PBE gives monoclinic Ta2VC3(010) surface (C2/c, #15) (9.3 Å film) an E_vac − E_F of 4.21 eV.
SevenNet-l3i5+D3(BJ) (machine-learned potential) predicts that tetragonal Sc2AsPO8 (I-4m2, #119) has a G_Hill of 72.82 GPa, a VRH Young's modulus of 189.5 GPa, a frequency of the highest optical mode at Γ in the computed cell of 1019 cm⁻¹, an excess enthalpy over a mechanical mixture of I41/amd ScPO4 and I41/amd ScAsO4 of 4.815 meV per atom, a ν (Hill average) of 0.301 and a polycrystalline longitudinal sound velocity of 7.998 km s⁻¹.